{"formula": "Sc3PdGaSn", "sg": "I4/mmm", "xc": "r2SCAN meta-GGA", "D_calc [g/cm3]": 5.985, "mean nearest-neighbor separation [Å]": 2.937, "lattice parameter a [Å]": 4.594, "c-axis lattice parameter [Å]": 22.60, "average distance between Ga and its 14 nearest neighbours [Å]": 3.212, "average distance between Sn and its 14 nearest neighbours [Å]": 3.213}